First-principles data

DFT (PBEsol) predicts that a V_Ru (q = 0) center in Ru-Rh compound RuRh2 (space group I4/mmm) (27 atoms per supercell) has a DOS near E_F (about ±0.4 eV) of 1.150 states/eV per atom.
DFT (PBEsol) gives a Mg_Zn (q = 0) center in Sr-Mg-Zn compound Sr5MgZn2 (space group Fmmm) (32 atoms per supercell) a DOS near E_F (about ±0.4 eV) of 1.118 states/eV per atom.
DFT (r2SCAN) predicts that the Fe-Pd-Pt compound Fe12Pd3Pt (space group Im-3m) has a ΔE_f of -0.03 eV per atom.
DFT (PBEsol) gives a Cu_Fe center (site 2 of 3) in Fe-Co-Pd compound Fe3Co5Pd2 (space group P3m1) (x_Cu = 11.1%) a length of lattice vector a of 2.565 Å, a cell parameter along the c axis of 20.49 Å, an average distance from the dopant site to its 12 nearest neighbors of 2.551 Å and a change in average atomic volume of -0.040 %.
BEEF-vdW gives Au substituting for Co in MnCoPdNi (space group P42/mmc) (1 in 8) a DOS near E_F (about ±0.4 eV) of 1.050 states/eV per atom, a spin polarization around the Fermi energy of -42.12 %, a net spin magnetization integrated over the cell of 48.24 μ_B and a largest atomic spin magnetic moment of 3.601 μ_B.
BEEF-vdW predicts that a Ti_Sc center (next to 4 Ni, 1 Pd and 3 Zn) in Sc-Pd-Ni-Zn compound Sc4PdNi2Zn (space group R-3m) (1 of 16 replaced) (remark: doubtful: it includes the strain energy of another functional's geometry) has an energy of substitution of 0.50 eV.
DFT (r2SCAN) gives NbGe (niobium germanide) (space group P2_13) a DOS near E_F (about ±0.2 eV) of 0.437 states/eV per atom.
DFT (LDA) predicts that the (010) surface of Zr5In (space group Cmmm) (6.8 Å film) has a DOS near E_F (about ±0.2 eV) of 1.845 states/eV per atom.
DFT (PBEsol) gives Zn2BeSTe2 (space group P6_3mc) an effective mass of electrons of 0.16 m_0.
DFT (PBEsol) predicts that a (010) slab of SrCuInSe3 (strontium copper indium selenide) (space group P2_1/m) (6.1 Å slab) has an ionization energy of 4.38 eV.
HSE06+D3(BJ) gives a Pb_Ga center (site 5 of 7) in AlGa7Te4Se4 (space group P3m1) (1 of 21 replaced) (remark: doubtful) a net spin magnetization integrated over the cell of 1 μ_B.
HSE06+D3(BJ) predicts that a V_Se (q = 0) center (site 2 of 2) in Pt2TiS2Se4 (space group P-3m1) (36 atoms per supercell) has a DOS near E_F (about ±0.4 eV) of 0.230 states/eV per atom.
DFT (r2SCAN) gives a (100) slab of Mg-Pt-In compound MgPtIn4 (space group I4/mcm) (6.9 Å slab) (remark: doubtful: it includes the strain energy of another functional's geometry) an E_surf of 0.65 J/m^2.
DFT (PBEsol) predicts that Cr substituting for W in WAs2 (space group C2/m) (1 in 12) has a DOS near E_F (about ±0.4 eV) of 0.420 states/eV per atom, a spin polarization around the Fermi energy of 0.08 %, a net spin magnetization integrated over the cell of 0.394 μ_B and a largest atomic spin magnetic moment of 0.398 μ_B.
hybrid DFT (HSE06) predicts that a (001) slab of K2TeBr4I2 (space group C2/m) (19.3 Å slab) has an electron affinity (EA) of 3.73 eV.
HSE06+D3 gives a 2D form of ordered ZrS0.5Se1.5 (space group Pmn2_1) (2-layer) a mean distance to the closest neighbouring atom of 2.619 Å, a geometric thickness (center to center of the outermost atoms) of 9.562 Å and a mean layer spacing of 6.387 Å.